Computed values

1. calcium tin selenide CaSn<sub>2</sub>Se<sub>3</sub> in P-3m1, No. 164: HSE06 atomic volume 27 Å³ per atom
2. tungsten phosphide W<sub>2</sub>P<sub>3</sub> in P-6m2, No. 187: LDA DOS within ~0.2 eV of E<sub>F</sub> 0.244 states/eV per atom
3. thortveitite-type Sc<sub>2</sub>Ge<sub>2</sub>O<sub>7</sub> in C2/m, No. 12, +3% isotropic strain within the (100) plane: r2SCAN (remark: without LO-TO splitting) ω<sub>max</sub>(Γ) 1009 cm-1
4. Mg<sub>6</sub>S<sub>2</sub>Te<sub>3</sub>Se in Cm, No. 8: PBEsol m<sub>e</sub>* 0.21 m_e
5. CdPbPAs in R3m, No. 160: r2SCAN ρ<sub>calc</sub> 6.197 g/cm³, average nearest-neighbor distance 2.608 Å, lattice parameter along the a axis 4.327 Å, c 21.09 Å, ⟨d⟩ from the Pb site to its 4 NNs 2.720 Å
6. ordered In<sub>0.8</sub>Al<sub>0.2</sub>N in R3m, No. 160: PBEsol wavenumber of the lowest-lying optical phonon at the Brillouin zone centre (negative if imaginary) 53.88 cm-1
7. ZrNb5N6 in R32: SCAN calculated bandgap 0.0 eV
8. YHOSe in P2<sub>1</sub>/m, No. 11, -4.5% isotropic strain within the (001) plane: OFR2 atomic volume 16 Å³ per atom
9. Hf-V-W compound HfV<sub>4</sub>W in F-43m, No. 216, constrained to the TiV<sub>4</sub>W lattice: r2SCAN (remark: without LO-TO splitting) ω<sub>max</sub>(Γ) 382 cm-1
10. cubic TiC, under uniaxial strain of +1.5% in the [001] direction: GFN1-xTB (tight binding) E<sub>strain</sub> 2.402 meV atom⁻¹, σ<sub>uniaxial</sub> (tensile > 0) 5.052 GPa
11. SnHfSi<sub>2</sub>O<sub>8</sub> in P2/m, No. 10, constrained to the SnGeSi<sub>2</sub>O<sub>8</sub> lattice: SOGGA calculated bandgap 2.2 eV
12. NaCsSeO<sub>4</sub> in I-4, No. 82: PBEsol calculated minimum vertical band gap 3.847 eV
13. ordered Mg<sub>0.5</sub>Hg<sub>0.5</sub>S in R-3m, No. 166, external pressure of 6 GPa: QSGW calculated bandgap 2.8 eV
14. Cd<sub>3</sub>In<sub>3</sub>P<sub>3</sub>Se<sub>2</sub>S in Cm, No. 8, external pressure of 1 GPa: PBEsol wavenumber of the lowest-lying optical phonon at the Brillouin zone centre (negative if imaginary) 41.18 cm-1
15. potassium gold selenide KAuSe<sub>2</sub> in P4/mbm, No. 127, -2% isotropic strain within the (100) plane: HISS calculated minimum vertical band gap 2.410 eV, E<sub>strain</sub> 4.990 meV atom⁻¹, average in-plane normal stress (+ tensile, − compressive) -1.442 GPa
16. lithium copper titanium sulfide LiCu<sub>3</sub>TiS<sub>4</sub> in P-43m, No. 215: HISS calculated minimum vertical band gap 3.433 eV, hole conductivity effective mass (directional harmonic mean) 0.693 m_e, Voigt–Reuss–Hill shear modulus 27.56 GPa, modulus of elasticity (Hill average) 69.87 GPa, C<sub>11</sub> 96.42 GPa, C<sub>12</sub> 26.96 GPa
17. rhenium iron boride ReFeB<sub>2</sub> in Amm2, No. 38: PBEsol (remark: without LO-TO splitting) ω<sub>max</sub>(Γ) 751 cm-1
18. Pt3Au6ZnHg2 in Cmm2: LDA DOS within ~0.4 eV of E<sub>F</sub> 0.321 states/eV per atom
19. Mg2Zn5STe6 in R3m: TM calculated bandgap 0.9 eV
20. BaCaBiBr in R-3m: rev-vdW-DF2 C<sub>33</sub> 37.92 GPa, C<sub>44</sub> 17.43 GPa, polycrystalline Poisson's ratio ν (Hill average) 0.298, speed of sound (longitudinal, polycrystalline) 3.035 km s⁻¹, polycrystalline transverse sound velocity 1.629 km s⁻¹, Debye temperature derived from elastic moduli 157.5 K
21. WPt2 in Immm, -0.75% uniaxial strain along [100]: r2SCAN wavenumber of the lowest-lying optical phonon at the Brillouin zone centre (negative if imaginary) 109.6 cm-1
22. scandium indium aluminum nitride Sc<sub>2</sub>In<sub>2</sub>AlN<sub>5</sub> in R-3m, No. 166, external pressure of 1.5 GPa: r2SCAN lattice parameter along the a axis 3.175 Å, c 38.58 Å, ρ<sub>calc</sub> 6.160 g/cm³, average nearest-neighbor distance 2.222 Å, shortest bond length from In to its first coordination sphere 2.289 Å, maximum first-shell bond length around indium 2.293 Å
23. Cd<sub>6</sub>Te<sub>5</sub>S in I222, No. 23: optB88-vdW (remark: doubtful: it includes the strain energy of another functional's geometry) ΔH<sub>f</sub> -0.4 eV/atom
24. Mo2TiC3 in I4/mmm: PBEsol calculated bandgap 0.0 eV
25. Ta-W-Ti compound Ta<sub>2</sub>WTi in Fm-3m, No. 225, constrained to the Ta<sub>2</sub>WCu lattice: vdW-DF-cx wavenumber of the lowest-lying optical phonon at the Brillouin zone centre (negative if imaginary) 142.8 cm-1
26. ordered Sc<sub>0.5</sub>Ga<sub>0.5</sub>N in R-3m, No. 166, under uniaxial strain of -1% in the [0001] direction: TM E<sub>strain</sub> 1.491 meV atom⁻¹, σ<sub>uniaxial</sub> (tensile > 0) -3.965 GPa
27. Pt<sub>4</sub>S<sub>3</sub>Se<sub>3</sub>Te<sub>2</sub> in P3m1, No. 156, constrained to the Hf<sub>4</sub>S<sub>3</sub>Se<sub>3</sub>Te<sub>2</sub> lattice: r²SCAN+rVV10 average nearest-neighbor distance 2.510 Å, average first-shell bond length around the Pt site 2.511 Å
28. PbSi<sub>2</sub>CGe<sub>2</sub> in P3m1, No. 156, +3% isotropic strain within the (11-20) plane: PBEsol DOS within ~0.2 eV of E<sub>F</sub> 0.092 states/eV per atom, E<sub>strain</sub> 18.96 meV atom⁻¹, average in-plane normal stress (+ tensile, − compressive) 4.727 GPa
29. Ag2GeSiSe4 in Fmm2: r2SCAN m<sub>e</sub>* 0.32 m_e
30. ordered Si<sub>0.125</sub>Ge<sub>0.875</sub> in P-4m2, No. 115: HSE06 wavenumber of the lowest-lying optical phonon at the Brillouin zone centre (negative if imaginary) 75.32 cm-1
31. yttrium copper manganese germanide YCuMnGe<sub>2</sub> in I-4m2, No. 119, under uniaxial strain of -1.5% in the [110] direction: r²SCAN+rVV10 total magnetic moment per atom 0.7 μB per atom
32. Ta2VCu in P42/mmc: SevenNet-0 (machine-learned potential) ΔH<sub>f</sub> 0.1 eV/atom